Simulation summary

Q: What does r2SCAN+U give for Pu3AlCs2O12 (C2/m)?
A: The atomic volume is 17 A^3/atom.

Task: estimate the r2SCAN result for V5B2P (I4/mcm).
Answer: atomic volume 11 A^3/atom

Task: estimate the r2SCAN+rVV10 result for AuCs3IBr (P21/m).
Answer: atomic volume 51 A^3/atom

Task: estimate the r2SCAN result for NaSbCl2F4 (P42/m).
Answer: atomic volume 20 A^3/atom